According to r2SCAN+rVV10, a BaTiO3-based perovskite alloy with 2 Na on the Ba sublattice and 2 Nb on the Ti sublattice per 8 formula units (SG Cm, 1 SQS cell, unstressed) (remark: not checked against measurements) has a mean bond length of Nb of 1.981 Å, a shortest bond of Nb of 1.928 Å, an effective coordination number of Nb of 5.8, a largest displacement of Nb from its ideal site of 0.13 Å and a largest displacement of O from its ideal site of 0.05 Å.